{"formula": "(101) face of α-cristobalite (SiO2) bearing 4.9 NH2 per square nanometre", "case": "reaction N-H* + SiCl4 → N-SiCl3* + HCl (first ligand exchange), 1.63 nm² surface cell", "xc": "HSE06-D3(BJ)//r²SCAN+rVV10 with a ωB97M-V cluster correction", "remark": "not checked against measurements; the surface is metastable, as it has a lower form", "adsorption energy before reaction (negative if bound) [eV]": -0.49, "reaction energy (from the separated reactants to the separated products) [eV]": -0.24, "reaction energy (from the separated reactants to the adsorbed products, before desorption) [eV]": -0.41, "desorption energy of the gaseous product [eV]": 0.17}
{"formula": "Si(111):H (1 H per top Si)", "case": "etch step (*Si)3Si• + Cl2(g) → (*Si)3SiCl + Cl(g) (the dangling bond taking Cl from Cl2), 1.15 nm² supercell", "xc": "RPBE//r²SCAN+rVV10", "remark": "not checked against measurements; without the halogen atom's spin-orbit coupling", "adsorption energy before reaction (negative if bound) [eV]": 0.15}